When Fe2PtAl3 [P4/mmm] (+1% [100] uniaxial strain) is calculated with r²SCAN, the magnetic moment is 0.1 μB per atom.

When TiN [P-6m2] (with the lattice vectors of MoN) is calculated with PBEsol, the magnetic moment is 0.3 μB per atom.

We ran PBEsol on CrPt6P [P4/mmm] and found that its magnetic moment is 0.5 μB per atom.

When Sc4Co2PdZn [R-3m] (spins antiparallel between neighbouring (10-10) planes) is calculated with r²SCAN, the magnetic moment is 0.0 μB per atom.

When ScMnCo [Amm2] is calculated with PBE, the magnetic moment is 0.3 μB per atom.

We ran r²SCAN on NpSi3 [P4/mmm] ((001)-plane biaxial strain: +2.4%) and found that its magnetic moment is 0.0 μB per atom.

When Pb3Sc2Cr2As2O5 [I4/mmm] is calculated with HSE06, the magnetic moment is 0.0 μB per atom.

We ran r²SCAN on TiMnFe2Ir2Al2 [P-4m2] (ordered P-4m2 structure with 100% unlike-atom pairs) (remark: doubtful: the cells may be in different spin or electronic states, so their differences needn't come from the stated change) and found that its magnetic moment is 0.7 μB per atom.

We ran rev-vdW-DF2 on PrBr3 [Cmcm] and found that its magnetic moment is 0.5 μB per atom.

When UCo5Si3 [P4/mmm] (+2.25% biaxial strain in the (001) plane) is calculated with PBEsol+SOC, the magnetic moment is 0.6 μB per atom.

When SbFeO3 [R3c] is calculated with GAM (remark: not the ground state; doubtful), the magnetic moment is 1.0 μB per atom.

We ran HSE06 on PrAgAl3 [I4mm] (+1.5% biaxial strain in the (100) plane) and found that its magnetic moment is 0.4 μB per atom.

We ran HSE06 on Pt7Ni [Fm-3m] (-1% [111] uniaxial strain) and found that its magnetic moment is 0.5 μB per atom.

When NiRhPdGa [F-43m] is calculated with WC, the magnetic moment is 0.2 μB per atom.

When MgMnCoPt [P-42m] (+2% biaxial strain in the (100) plane, other dimensions held) is calculated with HSE06, the magnetic moment is 1.5 μB per atom.

We ran r²SCAN on ordered Hf0.75Zr0.25Cu [P4/mmm] (remark: doubtful) and found that its magnetic moment is 0.4 μB per atom.